Computed values

With DFT-r2SCAN, we obtain for WCa2BaN4 (space group Pmn2_1, No. 31) an electron band mass of 1.40 m₀.